{"formula": "Al", "sg": "Fm3̄m", "case": "cleavage through a sheet of Be on Al sites in the (111) plane, Be coverage 3.63 atoms nm⁻² or 1 per 4 primitive 1×1 cells, no net cell charge, cleavage through a 2.30 Å interlayer gap", "xc": "PBEsol on rescaled r2SCAN geometries", "remark": "not checked against measurements", "Griffith work of fracture after relaxation (both fracture surfaces together) [J/m^2]": 2.05}